Compound  Symmetry  Case  Functional  Result
TiW₄  I4/m  -  PBEsol  E_form -0.09 eV per atom
Ta2CrRu  Fm-3m  neutral Ru vacancy, 32-atom cell, from the pure elements  r2SCAN  formation enthalpy 3.24 eV